DFT results

Crystal; Case; Theory; Remark; Zinc-67 quadrupolar coupling C_Q [MHz]
am-InGaZnO4; "Zn atom (bonded to 5 O; to 6 O without the defect; 3.80 Å from the defect) at interstitial H (charge +1; as a hydroxyl; nearest metals Zn at 2.5 Å, In at 2.6 Å, Ga at 3.0 Å, In at 3.0 Å and In at 3.2 Å)"; LAK on r2SCAN geometries; "such values missed their lab check; a learned potential made the glass; includes a lasting rearrangement of the glass"; 21.0